DFT results

[WC] (112̄0)-oriented 2H-GaP surface, 5.7 Å thick: surface energy = 0.81 J/m² [expt.: GaP (F-43m): surface energy 0.94 J/m² ((110) face, fracture energy, fracture experiments)]
[PBE] (112̄0)-oriented CoFe surface (R3̄m), 6.4 Å thick: surface energy = 2.35 J/m²
[PBEsol+D3] (100)-oriented In₃P₂As surface (I4̄m2), 6.4 Å thick (remark: doubtful: it includes the strain energy of another functional's geometry): surface energy = 0.84 J/m²
[PBEsol] (001)-oriented B1 ZrN surface, 11.5 Å thick (remark: doubtful: it includes the strain energy of another functional's geometry): surface energy = 1.60 J/m²
[PBE] (101̄0)-oriented TiReSi surface (P6̄2m), 7.9 Å thick: surface energy = 2.70 J/m²
[PBE] (001)-oriented RhSn surface (P2₁3), 10.3 Å thick (remark: doubtful: it includes the strain energy of another functional's geometry): surface energy = 0.93 J/m²
[PBE] (112̄0)-oriented Si₂CGe surface (R3m), 3.4 Å thick: surface energy = 0.44 J/m²
[PET-OMAD-S (machine-learned potential)] (010)-oriented Ta₂O₅ surface (Cmmm), 19.7 Å thick: surface energy = 0.76 J/m²